Simulation summary

* RuNi3Cu4 (space group Cmm2), +2.25% shear strain between [010] and [100]: r²SCAN density of states within about 0.2 eV of the Fermi energy 0.923 states/eV per atom, spin polarisation of the electronic states near the Fermi level -49.07 %, maximum local spin moment 1.043 Bohr magnetons
* MgLuPd4In2 (space group #166): r²SCAN density of states within about 0.2 eV of the Fermi energy 0.351 states/eV per atom
* LaRuPbSi (space group #11), +2% uniaxial strain along [010]: mTASK density of states within about 0.2 eV of the Fermi energy 0.319 states/eV per atom
* YLi2Sn2 (space group #129): HSEsol (remark: doubtful) density of states within about 0.2 eV of the Fermi energy 0.313 states/eV per atom
* ScGa2 (space group #191): LDA density of states within about 0.2 eV of the Fermi energy 0.374 states/eV per atom, ⟨vF⟩ 5.675 10⁵ m/s
* RuCu3Al (space group #107): WC density of states within about 0.2 eV of the Fermi energy 0.716 states/eV per atom
* RuPd4PtSi3 (space group #38): N12 density of states within about 0.2 eV of the Fermi energy 0.416 states/eV per atom
* Zr4Si2CN (space group P-3m1), on the lattice of Ti4Si2CN: r2SCAN+D3(BJ)-ATM density of states within about 0.2 eV of the Fermi energy 0.293 states/eV per atom